Computed values

Cs2Cd2SPo2(010) surface [C2/m] (4.7 Å thick film) was studied in hybrid DFT (HSE06), where its surface formation energy equals 0.23 J/m².